Crystal & Symmetry & Functional & Remark & Energy of formation [eV per atom] & expt. \\
\hline
ZrO2I2 & P-1 & DFT (LDA) & doubtful: it includes the strain energy of another functional's geometry & -1.80 & - \\
Zr4GaPN2 & P-6m2 & DFT-r2SCAN & - & -1.46 & - \\
SrCaPt8B2 & P6/mmm & DFT-HSE06 & - & -0.77 & - \\
TiTaNi2Si2 & Amm2 & DFT-PBEsol & - & -0.44 & - \\
Au4Cu2Zn3 & C2/m & DFT-PBEsol & - & -0.16 & - \\
Cr5Co & Cmmm & DFT-r2SCAN & doubtful: it includes the strain energy of another functional's geometry & 0.15 & - \\
Ba3FeTaNbO9 & P3m1 & DFT-r2SCAN & - & -3.03 & - \\
CaHSBr & P63mc & PET-OMAD-S (machine-learned potential) & - & -1.41 & - \\
TiTa5Ni2 & P-4m2 & DFT-HSE06 & - & -0.08 & - \\
Ta2Al & I4/mcm & DFT-r2SCAN & - & -0.20 & Ta2Al (P42/mnm): formation enthalpy -34.2 kJ/mol, or -0.118 eV/atom (298 K, Knudsen effusion mass spectrometry) \\
PtAg & P-3m1 & DFT-HSE06 & doubtful: it includes the strain energy of another functional's geometry & -0.01 & - \\
ordered Ta0.5Nb0.5W & P4/mmm & DFT-r2SCAN & - & -0.07 & - \\